Simulation summary

Compound  Case  Method  Remark  net Bader charge of the oxygen atom in the ground state [e]  Bader atomic charge q(O) in the core-hole final state, hole charge counted [e]
hydroxylated MgO(111), with 13.1 bridging OH per nm²  surface O atom (bonded to H, and to Si of the adsorbate; donating an H bond to O; 0.8 Å above the adsorbate-free surface's top heavy atom) beside intact adsorbed SiCl4, coverage 1.09 per nm²  r²SCAN on r²SCAN+rVV10 geometries  a bond of the surface opens  -1.53  -0.94